First-principles data

Compound & Space group & System & Theory & Remark & Result \\
\hline
Sc2TeS2 & Immm & S vacancy & r²SCAN+rVV10 with HSE06 band edges & further charges may be stable & transition level ε(+2/+1) measured from the VBM 0.86 eV; transition level ε(+2/+1) measured down from the CBM 0.66 eV \\
CoF4Li(010) slab & P21/c, no. 14 & F-terminated, with F and LiCo beneath, from the bulk band edges & r²SCAN+U & - & ionization potential (IP) 9.9 eV \\
AgLa2OP2(20-1) slab & C2/m, no. 12 & La-terminated, with P beneath & DFT-r2SCAN & - & surface energy σ 1.0 J m⁻² \\
Sr2SeS & P4/mmm & (110) surface, ending in Sr2SeS over Sr2SeS, from the bulk band edges & r²SCAN+rVV10 & - & E_vac − E_CBM 2.1 eV \\
ThNI & P4/nmm & C on N's site & r²SCAN+rVV10 with HSE06 band edges & further charges may be stable & transition level ε(+3/-1) measured from the VBM 1.43 eV; transition level ε(+3/-1) measured down from the CBM 2.29 eV \\
HfZrO4 & - & C migration by the interstitial mechanism, ordered ferroelectric, charge -2 & DFT-r2SCAN & this method missed its lab check & ΔEm ([1 0 0] direction) 1.27 eV \\
DyRbS2 & R-3m, no. 166 & substitutional N impurity at the S site & r²SCAN+rVV10 with HSE06 band edges & - & emission bandwidth at 300 K for electron capture by a center of charge 0 0.49 eV \\
Cr2GaO8Rb & C2/m, no. 12 & Cr vacancy, reservoirs: phases into which the host would decompose & r²SCAN with HSE06 band edges & - & formation energy ΔEf with the Fermi level at the center of the bandgap 4.09 eV \\
monoclinic zirconium(IV) oxide & - & substitutional Y impurity at the Zr site complexed with a substitutional Al impurity at the Zr site & PBE0 & the host may rearrange around Al_Zr–Y_Zr(0) & transition level ε(0/-2) measured from the VBM 1.91 eV \\
YAM (yttrium aluminium monoclinic) & - & substitutional N impurity at the O site, Wyckoff position 4e (0.43, 0.24, 0.62), at the chemical potential limit most favorable to the defect & r²SCAN with HSE06 band edges & - & formation energy ΔEf with the Fermi level at the center of the bandgap 1.94 eV \\
CuAl0.633Sc0.367O2 & R-3m & random alloy & DFT-r2SCAN & - & energy of mixing 42.0 meV atom⁻¹; regular solution parameter Ω 0.723 eV per shared site; density ρ 4.92 g/cm3; deviation from Vegard's law, (V − V_Vegard)/V_Vegard 0.1 % \\
Zn0.875Cu0.125O & P63mc, no. 186 & disordered solid solution & DFT-r2SCAN & - & energy of mixing 20.3 meV atom⁻¹; regular solution parameter Ω 0.371 eV per shared site; net spin moment ms 0.06 Bohr magnetons per atom; density ρ 5.73 g/cm3; deviation from Vegard's law, (V − V_Vegard)/V_Vegard 0.3 % \\
paracostibite (cobalt sulfoantimonide) & - & (100) surface, SbS-terminated, with Co beneath & DFT-r2SCAN & - & shift of the outer Sb atoms toward the vacuum, relative to the slab midplane 0.01 Å; shift of the outer S atoms toward the vacuum, relative to the slab midplane -0.09 Å \\
AgAlMg2Te4 & I-42m, no. 121 & Mg vacancy & r²SCAN+rVV10 with HSE06 band edges & further charges may be stable & transition level ε(+2/+1) measured from the VBM 0.06 eV; transition level ε(+2/+1) measured down from the CBM 2.62 eV; transition level ε(-1/-2) measured from the VBM 1.16 eV; transition level ε(-1/-2) measured down from the CBM 1.52 eV \\
Ba2F8Sn(20-1) slab & C2/m, no. 12 & F-terminated, with F and Ba beneath & DFT-r2SCAN & - & shift of the outer F atoms toward the vacuum, relative to the slab midplane 0.07 Å \\
skutterudite iridium triphosphide(100) slab & - & terminated by half a layer of P, with P and Ir beneath, from the bulk band edges & DFT-HSE06 & - & ionization potential (IP) 4.8 eV \\